DFT results

Sc2PtCu2 intermetallic (I4/mmm, tetragonal) by HSE06 -> E_form -0.73 eV per atom
MnAu3Ga intermetallic (P2_1/m, monoclinic) by HSE06 -> density of states within about 0.2 eV of the Fermi energy 0.238 states/eV per atom, spin polarization P close to the Fermi level -1.73 %, largest on-site spin moment 4.514 μ_B
rubidium sodium barium phosphide RbNaBa2P2 (P-4m2, tetragonal) by PBEsol -> reciprocal of the direction-averaged inverse hole effective mass 1.135 m_0, G_VRH 10.43 GPa, polycrystalline Young's modulus (Hill) 27.73 GPa, C11 42.05 GPa, C12 25.48 GPa
ruthenium hafnium carbide Ru2Hf2C3 (C2/m, monoclinic), uniaxially strained by +1.5% along [001] by SevenNet-l3i5 (machine-learned potential) -> strain energy per atom 1.223 meV atom⁻¹, uniaxial stress (+ tensile, − compressive) 2.027 GPa
Sc2Cr2CSi2 (C2/m, monoclinic), P = 4 GPa by r²SCAN -> density of states within about 0.2 eV of the Fermi energy 0.333 states/eV per atom
Ta4RuFe3 intermetallic (P4/mmm, tetragonal) by HSE06 -> E_form -0.10 eV per atom
Ni2CuIn4 (R-3m) by SevenNet-0 (machine-learned potential) -> lowest optical phonon frequency at Γ (imaginary shown as negative) 53.94 cm-1
Ge2SiN4 (I-42d, tetragonal), uniaxially strained by -1% along [001] by evGW0@PBEsol -> calculated energy band gap 4.53 eV
NbFeIrNi intermetallic (Pmmm, orthorhombic), parallel magnetic moments by PBEsol -> density of states within about 0.4 eV of the Fermi energy 0.654 states/eV per atom, spin polarization P close to the Fermi level -36.89 %, largest on-site spin moment 1.717 μ_B
Pt5Al (P4/mmm) by r²SCAN -> density of states within about 0.2 eV of the Fermi energy 1.060 states/eV per atom, G_VRH 62.85 GPa, polycrystalline Young's modulus (Hill) 173.8 GPa, C11 378.5 GPa, C12 146.9 GPa, C13 215.5 GPa
NiAl2Cu3 intermetallic (Pmmm, orthorhombic) by rMS-RPBEl (remark: doubtful: it includes the strain energy of another functional's geometry) -> E_form -0.34 eV per atom
C10H10Br6IN2P (C2/m) by r²SCAN+D3(BJ) -> mean first-shell distance ⟨R⟩ for the Br site 2.366 Å
rhombohedral lanthanum ferrite, under uniaxial strain of +2% in the [11-20] direction, other dimensions fixed by LDA (remark: doubtful: the cells may differ in a second way, such as a distortion that only some of them made, so their differences needn't come from the stated change) -> total magnetic moment per atom 0.80 μ_B/atom [observed: unstrained LaFeO3 (orthorhombic perovskite, Pnma): saturation moment per atom 0.0088 μB (single crystal, in a saturating field, weak ferromagnetic moment of canted antiferromagnet)]
C7H9NO2S (P1, triclinic) by r²SCAN+D3(BJ) -> lowest optical phonon frequency at Γ (imaginary shown as negative) 37.63 cm-1
C18H12F4 (P-1, triclinic), uniaxially strained by +2% along [010] by LDA -> calculated Eg^dir 1.564 eV
CsKCd2As2 (P3m1) by HSE06 -> calculated Eg^dir 0.274 eV